Computed values

MnCaCsCl6 (space group No. 5), neutral native Cs interstitial, supercell size: 27 atoms / r²SCAN+rVV10 / calculated widest DOS gap near the Fermi level EF: 1.597 eV / calculated energy gap between occupied and unoccupied states: 0.085 eV
TaNb15 (space group Cmmm), neutral O interstitial, 32-atom cell / DFT-r2SCAN / near-Fermi-level density of states (DOS, window half-width ≈ 0.4 eV): 1.155 states/eV per atom
SrBaSe2O6 (space group No. 148), neutral native O interstitial, 30-atom cell, chemical potentials of the pure elements / r²SCAN+rVV10 / formation energy E_f: -1.12 eV
SnVGe (space group No. 153) / BLYP (remark: doubtful: it includes the strain energy of another functional's geometry) / formation energy per atom: 0.34 eV per atom
Sr2TeI2 (space group P-3m1), Sb substituting for Te, 1 in 7 / r²SCAN+D3(BJ) / substitution energy: 2.86 eV
ThSe, thin (110)-oriented layer, ~10 Å thick, outermost Th replaced by Hf / DFT-PBEsol / work function φ: 3.46 eV
AgW5(010) (space group No. 65), film 13.9 angstroms in thickness / WC / work function φ: 3.91 eV
InPtRh2 (space group No. 123) / WC / near-Fermi-level density of states (DOS, window half-width ≈ 0.4 eV): 0.947 states/eV per atom
AlPd6Ta (space group No. 123), Pd-site Ag (next to 4 Al and 8 Pd), site fraction 1/24 / DFT-HSE06 / near-Fermi-level density of states (DOS, window half-width ≈ 0.4 eV): 0.264 states/eV per atom
Al4Ru6MoCr (space group No. 38) / OFR2 / magnetic moment: 0.14 μ_B/atom
Al3As2Sb (space group No. 1), Al-site Ge (site 4 of 6), site fraction 1/12 / SevenNet-0 (machine-learned potential) / substitution energy: 0.88 eV
ZrHf4Se5Te5 (space group No. 156), neutral missing Hf atom (site 2 of 4), supercell size: 45 atoms / DFT (LDA) / near-Fermi-level density of states (DOS, window half-width ≈ 0.4 eV): 0.256 states/eV per atom
Fe2TlSe2 (space group I4/mmm), Co substituting for Fe, 1 in 10 / WC / total spin moment ms of the cell: 31.05 μB / largest atomic spin magnetic moment: 3.001 μB
TiSi(100) (space group No. 65), film 5.4 angstroms in thickness / DFT-PBEsol / near-Fermi-level density of states (DOS, window half-width ≈ 0.2 eV): 0.881 states/eV per atom
ZnTa2Br6 (space group No. 12) / r²SCAN+D3(BJ) / mean separation ⟨d⟩ between bromine and its 3 closest neighbors: 2.687 angstrom
InCdTiCl6 (space group P312), (11-20) surface, 6.6 Å film / DFT-PBEsol / electron affinity (EA): 4.16 eV
Al2Ga4P3As3 (space group No. 6), neutral Al antisite on the As site (site 1 of 3), supercell size: 24 atoms / r²SCAN+D3(BJ) (remark: doubtful) / total spin moment ms of the cell: 0.228 μB / largest atomic spin magnetic moment: 0.040 μB
AlGaSSe2 (space group No. 9) / DFT-PBEsol / polycrystalline shear wave velocity: 2.316 km/s / Debye characteristic temperature from elastic data: 266.4 K
AlCo2Ru (space group No. 225) / DFT-r2SCAN / cell volume per atom: 12.4 Å3/atom
InAuSb (space group No. 216) / DFT-PBEsol / near-Fermi-level density of states (DOS, window half-width ≈ 0.2 eV): 0.563 states/eV per atom / mean Fermi velocity ⟨vF⟩: 7.961 10⁵ m/s
SnInAu(110) (space group No. 216), film 11.7 angstroms in thickness / r²SCAN+SOC / near-Fermi-level density of states (DOS, window half-width ≈ 0.2 eV): 0.432 states/eV per atom
Cr2MnGeS6 (space group No. 146), neutral H in an interstitial position, supercell size: 30 atoms / DFT-PBEsol (remark: doubtful: the moment doesn't fit the electron count, so bands are partly filled on this k-mesh) / near-Fermi-level density of states (DOS, window half-width ≈ 0.4 eV): 0.466 states/eV per atom / spin polarization ratio near the Fermi energy: -55.17 % / total spin moment ms of the cell: 20.64 μB / largest atomic spin magnetic moment: 2.444 μB
beta-TeI, 2D sheet, 2 ML / DFT (LDA) / electron effective mass m*: 0.35 m_0
AlTa2TiC2 (space group No. 194), neutral missing Ta atom, 48-atom cell, chemical potentials of the pure elements / MACE-MPA-0 (machine-learned potential) / formation energy E_f: 4.26 eV